Crystal & Space group & experimental value & Method & Result \\
\hline
LiCa2NiN2 & P42/mnm & - & r2SCAN+DMFT at 600 K with no U on the anions & optical absorption edge of the insulator at α = 5 μm⁻¹ from dynamical mean-field theory 1.6 eV; solar-weighted absorptance of the 200-nm-thick insulator film from dynamical mean-field theory 69 %; α(5000 nm) from DMFT 0.0 per μm; R(5000 nm) from DMFT 23 % \\
PbVO3 & Pnma & - & r2SCAN+DMFT at 600 K with no U on the anions & optical absorption edge of the insulator at α = 5 μm⁻¹ from dynamical mean-field theory 3.3 eV; solar-weighted absorptance of the 200-nm-thick insulator film from dynamical mean-field theory 43 %; α(633 nm) from DMFT 3.8 per μm; R(633 nm) from DMFT 16 % \\
Nb6V3O11 & P1 & - & r2SCAN+DMFT at 600 K with no U on the anions & optical absorption edge of the insulator at α = 5 μm⁻¹ from dynamical mean-field theory 1.4 eV; solar-weighted absorptance of the 200-nm-thick insulator film from dynamical mean-field theory 70 %; α(633 nm) from DMFT 18.2 per μm; R(633 nm) from DMFT 37 % \\
Mn2PtO6 & Pnnm & - & PBEsol+DMFT at 600 K with no U on the anions & optical absorption edge of the insulator at α = 5 μm⁻¹ from dynamical mean-field theory 1.3 eV; α(633 nm) from DMFT 18.0 per μm; R(633 nm) from DMFT 34 %; energy gap of the paramagnetic state in the DFT+DMFT calculation of optical properties 0.5 eV; solar-weighted absorptance of the 200-nm-thick insulator film from dynamical mean-field theory 76 % \\
triclinic FeVO4 & P-1 & band gap 2.1 eV (phase I) & PBEsol+DMFT at 600 K with no U on the anions & optical absorption edge of the insulator at α = 5 μm⁻¹ from dynamical mean-field theory 2.4 eV; α(633 nm) from DMFT 0.0 per μm; R(633 nm) from DMFT 17 %; energy gap of the paramagnetic state in the DFT+DMFT calculation of optical properties 2.2 eV; DMFT solar absorptance of a 200 nm film 21 % \\
Cr2O3 & Pbca & Cr2O3 (eskolaite, R-3c): band gap 3.5 eV & r2SCAN+DMFT at 600 K with no U on the anions & optical absorption edge of the insulator at α = 5 μm⁻¹ from dynamical mean-field theory 2.1 eV; solar-weighted absorptance of the 200-nm-thick insulator film from dynamical mean-field theory 33 %; α(633 nm) from DMFT 2.2 per μm; R(633 nm) from DMFT 25 %; energy gap of the paramagnetic state in the DFT+DMFT calculation of optical properties 1.9 eV \\
MnFe2O5 & Cmcm & - & PBEsol+DMFT at 600 K with no U on the anions & optical absorption edge of the insulator at α = 5 μm⁻¹ from dynamical mean-field theory 1.2 eV; α(633 nm) from DMFT 13.4 per μm; R(633 nm) from DMFT 21 %; energy gap of the paramagnetic state in the DFT+DMFT calculation of optical properties 0.9 eV; DMFT solar absorptance of a 200 nm film 72 % \\
LaMoO3 & R-3 & - & r2SCAN+DMFT at 600 K with no U on the anions & optical absorption edge of the insulator at α = 5 μm⁻¹ from dynamical mean-field theory 1.8 eV; DMFT solar absorptance of a 200 nm film 49 %; α(633 nm) from DMFT 6.1 per μm; R(633 nm) from DMFT 19 %; energy gap of the paramagnetic state in the DFT+DMFT calculation of optical properties 1.3 eV \\